Calculated properties

Nb₂W₃ in No. 139, neutral vacancy on the W sublattice (V(W)) (next to 4 Nb and 4 W), 25-atom cell, W-rich; DFT-LDA (remark: doubtful: it includes the strain energy of another functional's geometry); energy of formation 3.99 eV
Pb₂SSe in No. 166, neutral Pb-on-Se antisite defect (Pb(Se)), 52-atom cell, from the pure elements; GGA-PBEsol (remark: doubtful); energy of formation 2.91 eV